Calculated properties

r²SCAN predicts that Pd impurity at the (11$\bar{2}$1) symmetric tilt boundary with [1$\bar{1}$00] tilt axis in hexagonal close-packed Ru (one solute atom per 0.84 nm²) (remark: only its sign was checked against measurements; the host has moments that may be an artifact) has a ΔW$_{sep}$ per solute atom (Rice-Wang), solute at the most stable site of either fracture surface, negative for embrittlement of -1.12 eV and a change in work of separation per unit area (solute at its most stable site on either fracture surface) of -0.21 J m⁻².